orthorhombic Cd2ZnTe2Se in Cmc21, neutral Cd vacancy (V(Cd)) by r²SCAN+rVV10 → change of the net moment by a vacancy 0.00 μB
monoclinic RuAsTe in P21/c, neutral Te vacancy (V(Te)) by r²SCAN+rVV10 → change of the net moment by a vacancy 0.00 μB
rhombohedral Zr3NbC4 in R-3m, neutral C vacancy (V(C)) by r2SCAN meta-GGA → change of the net moment by a vacancy 0.00 μB
double perovskite LiLa2RuO6, neutral O vacancy (V(O)) by r2SCAN meta-GGA → change of the net moment by a vacancy 1.54 μB
trigonal HgPt2S3 in P-3m1, neutral S vacancy (V(S)) by r2SCAN meta-GGA → change of the net moment by a vacancy 0.00 μB
PrPd3O4 in Pm-3n, neutral O vacancy by r2SCAN meta-GGA (remark: 4f moments left out) → change of the net moment by a vacancy 0.00 μB
tetragonal Mg2PdCd2 in I4/mmm, neutral Cd vacancy (V(Cd)) by r2SCAN meta-GGA → change of the net moment by a vacancy 0.00 μB
monoclinic Gd4Si3S12 in P21/c, neutral Si vacancy (V(Si)) by r2SCAN meta-GGA → change of the net moment by a vacancy 0.00 μB
tetragonal LaPdSb2 in P4/nmm, neutral Pd vacancy (V(Pd)) by r2SCAN meta-GGA → change of the net moment by a vacancy 0.00 μB
tetragonal Sr5Mn5O13 in P4/m, neutral Mn vacancy (V(Mn)) by r²SCAN+U → change of the net moment by a vacancy 3 μB
RbSb2Se4 in P-1, neutral Se vacancy by r²SCAN+rVV10 → change of the net moment by a vacancy 0.00 μB
Y2PdGa in P21/m, neutral Ga vacancy by r2SCAN meta-GGA → change of the net moment by a vacancy 0.00 μB
monoclinic ZrTi5N4 in C2/m, neutral N vacancy (V(N)) by r2SCAN meta-GGA → change of the net moment by a vacancy 0.00 μB
MgIn2S4 in P4122, neutral In vacancy by r²SCAN+rVV10 → change of the net moment by a vacancy 0.00 μB
monoclinic Fe5Co4Ge in C2/m, neutral Co vacancy (V(Co)) by r2SCAN meta-GGA → change of the net moment by a vacancy -1.74 μB
Ni3O4 in Cmmm, neutral Ni vacancy by r²SCAN+U → change of the net moment by a vacancy 0.00 μB
Rb2NiAs2 in Cmcm, neutral Ni vacancy by r²SCANh → change of the net moment by a vacancy 0.00 μB
monoclinic RbZnCl3 in P21, neutral Zn vacancy (V(Zn)) by r2SCAN meta-GGA → change of the net moment by a vacancy 0.00 μB
L10 iron palladium in P4/mmm, neutral Pd vacancy (V(Pd)) by r2SCAN meta-GGA → change of the net moment by a vacancy -0.28 μB
magnesium manganese orthosilicate olivine, neutral O vacancy (V(O)) by r²SCAN+U → change of the net moment by a vacancy 0.00 μB
orthorhombic ZnGeN2 in Pna21, neutral Zn vacancy by r²SCAN+rVV10 → change of the net moment by a vacancy 2 μB
Cu2CdSiTe2Se2 in Fmm2, neutral Se vacancy by r²SCAN+rVV10 → change of the net moment by a vacancy 0.00 μB
orthorhombic Ti2NbSi in Cmcm, neutral Ti vacancy (V(Ti)) by GGA-PBEsol → change of the net moment by a vacancy 0.00 μB
triclinic Gd3Y5O12 in P1, neutral O vacancy (V(O)) by r2SCAN meta-GGA → change of the net moment by a vacancy 0.00 μB